Compound & Symmetry & System & Method & Remark & Result \\
\hline
PtCu4 & I4/mmm & (101) surface, 10.8 Å film & BEEF-vdW & doubtful: it includes the strain energy of another functional's geometry & surface energy 1.49 J/m2 \\
MgSnZn$_2$O$_4$ & Pmm2 & - & HSE06+D3(BJ) & - & calculated widest gap near the Fermi level 2.090 eV; calculated gap between filled and empty levels 2.090 eV \\
La$_3$Pt$_2$In$_3$ & P-62m & neutral Pt antisite on the La site (Pt$_{La}$), 24-atom supercell & PBEsol & - & mean outward shift of the defect site's first shell of neighbours -0.248 Å; largest shift of a host atom 0.729 Å \\
Ge$_8$SeS$_3$Te$_4$ & - & freestanding sheet & HSE06 & doubtful & ionization potential 4.37 eV \\
Cu$_8$Ni$_4$In$_3$Sn & I4mm & - & HSE06 & - & formation energy -0.08 eV/atom \\
MnBiSe$_2$Br & Pnma & - & MACE-MPA-0 (machine-learned potential) & not the ground state & volume 27.2 Å³/atom \\
Bi2O2BrI & - & neutral Bi-on-I antisite in a sheet, 24-atom cell & r2SCAN & doubtful & electron affinity 5.43 eV \\
InGa$_4$NAs$_4$ & R3m & (11-20) surface, 3.9-Å-thick slab & r2SCAN & - & mean distance to the nearest neighbour 2.248 Å; distance between the film's outermost nuclei 2.658 Å; shortest distance between two atoms 1.846 Å \\
SbTe & P-3m1 & Mn-for-Sb substitution (Mn$_{Sb}$) (site 1 of 3), 1 of 18 replaced & r²SCAN+rVV10 & doubtful & substitution energy -0.63 eV \\
CaZnOS & P63mc & (11-20) surface, 7.5 Å film & HSE06 & - & mean distance to the nearest neighbour 2.044 Å; distance between the film's outermost nuclei 5.902 Å; shortest distance between two atoms 1.827 Å \\
La$_9$Ga$_4$ & I4/m & (001) surface, 7.6-Å-thick slab & optB88-vdW & doubtful: it includes the strain energy of another functional's geometry & surface energy 0.90 J/m2 \\
ZrNb$_2$WN$_4$ & P3m1 & Ta-for-Nb substitution (Ta$_{Nb}$) (site 1 of 2), 1 of 8 replaced & r²SCAN+SOC & - & density of states within about 0.4 eV of the Fermi level 0.299 states/eV per atom \\
Sc5Ru4Ga & P4/mmm & (110) surface, 9.1 Å film & r2SCAN & - & density of states within about 0.2 eV of the Fermi level 0.751 states/eV per atom \\
MgGeSb$_2$ & I-42d & - & LDA & - & calculated band gap 0.19 eV \\
KInO$_2$ & P6$_3$/mmc & - & r²SCAN+D4 & doubtful & hole mass (harmonic mean over directions) 1.734 m_e \\
TaNi$_3$ & - & slab model of the (0001) surface, thickness ≈ 13 Å, Cu substituted for the outermost Ni & HSE12 & - & calculated band gap 0.00 eV \\